{"formula": "Pb4SnTe5", "sg": "R-3m, no. 166", "xc": "DD-PBE0", "calculated lowest direct bandgap [eV]": 0.757, "experimental value": "Pb0.8Sn0.2Te (alloy, Fm-3m): band gap 0.21 eV (300 K, p-type, electrolyte contact, near-surface region, capacitance-voltage extrapolation)"}
{"formula": "HfS2", "sg": "Pa-3", "xc": "r²SCAN+D3(BJ)", "calculated lowest direct bandgap [eV]": 0.975}